Fe₄GeAs₃(0001) slab (R3) | r²SCAN | γ_surf 0.15 J m-2
V₅Te₈(312̄) slab (C2/m) | r²SCAN | γ_surf 0.51 J m-2
Sb₂AsTe(112̄3) slab (R3̄m) | r²SCAN+rVV10 | γ_surf 0.34 J m-2
cubic perovskite KTaO₃(100) slab | r²SCAN (remark: may be polar) | γ_surf 1.56 J m-2
Sr2Y3Te6 (C2/m), (010) surface | r²SCAN+rVV10 | γ_surf 0.66 J m-2
Sc₃N₂S(101̄0) slab (P6₃/mmc) | r²SCAN+rVV10 | γ_surf 1.75 J m-2
Ba3Lu2O6 (I4/mmm), (102) surface | GGA-PBEsol | γ_surf 0.75 J m-2
HoSeF (Pnma), (201) surface | r²SCAN+rVV10 | γ_surf 0.84 J m-2
SbTeSe₃(103̄) slab (P2₁/m) | r²SCAN+rVV10 (remark: perhaps lowered by a distortion) | γ_surf 0.18 J m-2
brownmillerite-type Sr₂MnGaO₅(310) slab | r²SCAN (remark: may be polar) | γ_surf 1.30 J m-2
GaTi₈N₄(100) slab (I4/m) | r²SCAN | γ_surf 2.14 J m-2
Hf3ZrN2 (C2/m), (100) surface | r²SCAN | γ_surf 2.31 J m-2